Computed values

At the r²SCAN level, CaMnN2 [Pnma] shows an elastic constant (C44) of 60.0 GPa, an elastic constant (C55) of 40.4 GPa and an elastic constant (C66) of 53.6 GPa.
According to r2SCAN+U, Fe3OF5 [C2/m] has an elastic constant (C44) of 34.3 GPa, an elastic constant (C55) of 62.7 GPa, an elastic constant (C66) of 33.9 GPa, an elastic constant (C15) of -9.2 GPa, an elastic constant (C25) of 33.7 GPa and an elastic constant (C35) of -9.4 GPa.
At the r²SCAN level, Sc3Pd2Au2 [C2/m] shows an elastic constant (C44) of 42.5 GPa, an elastic constant (C55) of 34.6 GPa, an elastic constant (C66) of 51.7 GPa, an elastic constant (C15) of -14.7 GPa, an elastic constant (C25) of 15.6 GPa and an elastic constant (C35) of 10.6 GPa.
According to r²SCAN, K3NdV2O8 [P21/m] (remark: elastically unstable) has an elastic constant (C11) of 84.4 GPa, an elastic constant (C12) of 21.9 GPa, an elastic constant (C13) of 29.4 GPa, an elastic constant (C22) of 83.6 GPa, an elastic constant (C23) of 28.0 GPa and an elastic constant (C33) of 118 GPa.
According to r2SCAN+rVV10, Y2MgTe4 [C2/m] has an elastic constant (C44) of 28.7 GPa, an elastic constant (C55) of 27.4 GPa, an elastic constant (C66) of 14.8 GPa, an elastic constant (C15) of -2.7 GPa, an elastic constant (C25) of 3.8 GPa and an elastic constant (C35) of 4.5 GPa.
According to r2SCAN+U, Ca2MnNb2O8 [C2/c] has an elastic constant (C46) of 0.1 GPa.
According to r²SCAN, ScPd2Al3 [P6/mmm] has an elastic constant (C11) of 209 GPa, an elastic constant (C12) of 75.7 GPa, an elastic constant (C13) of 76.4 GPa, an elastic constant (C33) of 289 GPa and an elastic constant (C44) of 72.1 GPa.
At the r2SCAN+rVV10 level, S2Br2 [Aea2] shows an elastic constant (C11) of 22.3 GPa, an elastic constant (C12) of 7.5 GPa, an elastic constant (C13) of 10.3 GPa, an elastic constant (C22) of 15.2 GPa, an elastic constant (C23) of 4.4 GPa and an elastic constant (C33) of 17.6 GPa.
At the r²SCAN level, Ca2MgTeO6 [C2/m] shows an elastic constant (C11) of 252 GPa, an elastic constant (C12) of 70.1 GPa, an elastic constant (C13) of 96.2 GPa, an elastic constant (C22) of 260 GPa, an elastic constant (C23) of 77.1 GPa and an elastic constant (C33) of 263 GPa.
At the r²SCAN level, NbCrB [Pnma] shows an elastic constant (C11) of 500 GPa, an elastic constant (C12) of 213 GPa, an elastic constant (C13) of 121 GPa, an elastic constant (C22) of 442 GPa, an elastic constant (C23) of 162 GPa and an elastic constant (C33) of 522 GPa.
According to r²SCAN, Y2Pd12Si7 [P-3] has an elastic constant (C11) of 252 GPa, an elastic constant (C12) of 123 GPa, an elastic constant (C13) of 137 GPa, an elastic constant (C33) of 191 GPa, an elastic constant (C44) of 80.6 GPa and an elastic constant (C14) of -4.5 GPa.
According to r²SCAN, Pb4ScSb3O13 [R3m] has an elastic constant (C11) of 253 GPa, an elastic constant (C12) of 93.6 GPa, an elastic constant (C13) of 81.6 GPa, an elastic constant (C33) of 245 GPa, an elastic constant (C44) of 71.5 GPa and an elastic constant (C14) of 12.2 GPa.
At the r²SCAN level, Ni6Si5 [P21/m] shows an elastic constant (C11) of 293 GPa, an elastic constant (C12) of 157 GPa, an elastic constant (C13) of 91.5 GPa, an elastic constant (C22) of 176 GPa, an elastic constant (C23) of 163 GPa and an elastic constant (C33) of 370 GPa.
At the r2SCAN+rVV10 level, TeO2 [C2/c] shows an elastic constant (C11) of 86.3 GPa, an elastic constant (C12) of 20.4 GPa, an elastic constant (C13) of 21.6 GPa, an elastic constant (C22) of 32.9 GPa, an elastic constant (C23) of 15.8 GPa and an elastic constant (C33) of 174 GPa.
At the r²SCAN level, In2Ga3P3S3 [Pmm2] shows an elastic constant (C44) of 30.4 GPa, an elastic constant (C55) of 44.4 GPa and an elastic constant (C66) of 10.6 GPa.
At the r²SCAN level, NiPd3Al4 [P4/mmm] shows an elastic constant (C11) of 221 GPa, an elastic constant (C12) of 143 GPa, an elastic constant (C13) of 155 GPa, an elastic constant (C33) of 210 GPa, an elastic constant (C44) of 100 GPa and an elastic constant (C66) of 96.5 GPa.
According to r²SCAN, Ca5Ge2P6 [Pbam] has an elastic constant (C44) of 19.5 GPa, an elastic constant (C55) of 31.3 GPa and an elastic constant (C66) of 34.0 GPa.
According to r²SCAN, Ba7Pt(BO3)6 [R-3] has an elastic constant (C15) of 1.3 GPa.
According to r2SCAN+rVV10, C8H9NO9Zn [P-1] has an elastic constant (C11) of 39.9 GPa, an elastic constant (C12) of 15.8 GPa, an elastic constant (C13) of 15.6 GPa, an elastic constant (C22) of 58.2 GPa, an elastic constant (C23) of 22.3 GPa and an elastic constant (C33) of 55.0 GPa.
According to r²SCAN, CuAu2F8 [P21/c] has an elastic constant (C46) of -0.4 GPa.
At the r2SCAN+rVV10 level, C12H24N2O6S2V [P1] shows an elastic constant (C11) of 29.4 GPa, an elastic constant (C12) of 16.0 GPa, an elastic constant (C13) of 4.3 GPa, an elastic constant (C22) of 41.6 GPa, an elastic constant (C23) of 6.4 GPa and an elastic constant (C33) of 23.4 GPa.
At the r²SCAN level, La2Mg4RhCu [Amm2] shows an elastic constant (C44) of 20.9 GPa, an elastic constant (C55) of 32.8 GPa and an elastic constant (C66) of 47.1 GPa.
According to r2SCAN+U, SrLaMnTaO6 [Pc] has an elastic constant (C44) of 82.9 GPa, an elastic constant (C55) of 74.8 GPa, an elastic constant (C66) of 55.8 GPa, an elastic constant (C15) of 1.8 GPa, an elastic constant (C25) of -4.3 GPa and an elastic constant (C35) of 4.6 GPa.
At the r²SCAN level, Gd2S3-type Sc2O3 [Pnma] shows an elastic constant (C44) of 68.8 GPa, an elastic constant (C55) of 101 GPa and an elastic constant (C66) of 75.0 GPa.
At the r2SCAN+rVV10 level, AlPSe3S [P1] shows an elastic constant (C11) of 51.1 GPa, an elastic constant (C12) of 4.0 GPa, an elastic constant (C13) of 26.8 GPa, an elastic constant (C22) of 43.9 GPa, an elastic constant (C23) of 25.6 GPa and an elastic constant (C33) of 43.5 GPa.
According to r²SCAN, Y4Zn [C2/m] has an elastic constant (C44) of 36.4 GPa, an elastic constant (C55) of 12.3 GPa, an elastic constant (C66) of 35.6 GPa, an elastic constant (C15) of 8.2 GPa, an elastic constant (C25) of -0.7 GPa and an elastic constant (C35) of -12.8 GPa.
According to r²SCAN, monoclinic V6C5 [C2/m] has an elastic constant (C46) of 18.3 GPa.
At the r²SCAN level, Nb4SnB2S [P-6m2] shows an elastic constant (C11) of 285 GPa, an elastic constant (C12) of 94.0 GPa, an elastic constant (C13) of 126 GPa, an elastic constant (C33) of 288 GPa and an elastic constant (C44) of 133 GPa.
At the r²SCAN level, CaCuP2O7 [P-1] shows an elastic constant (C45) of -6.0 GPa, an elastic constant (C46) of -7.3 GPa and an elastic constant (C56) of 6.4 GPa.
At the r²SCAN level, Sc8PdZn2 [C2/m] shows an elastic constant (C46) of 0.6 GPa.
At the r²SCAN level, SrVOF5 [Pbcm] (remark: elastically unstable) shows an elastic constant (C11) of 65.3 GPa, an elastic constant (C12) of 19.1 GPa, an elastic constant (C13) of 28.0 GPa, an elastic constant (C22) of 66.1 GPa, an elastic constant (C23) of 41.1 GPa and an elastic constant (C33) of 99.0 GPa.
According to r2SCAN+U, NiTa2Te2O10 [P-1] has an elastic constant (C11) of 162 GPa, an elastic constant (C12) of 34.6 GPa, an elastic constant (C13) of 33.8 GPa, an elastic constant (C22) of 163 GPa, an elastic constant (C23) of 19.6 GPa and an elastic constant (C33) of 194 GPa.